TiGeSi2O8 in P3m1 by r2SCAN -> average volume per atom 19.5 Å³/atom
hexagonal KMo3Te3 in P63/m by CHGNet 0.3.0 (machine-learned potential) (remark: doubtful: it relaxed to a cell whose proportions differ from the given one's by over 8%) -> average volume per atom 29.0 Å³/atom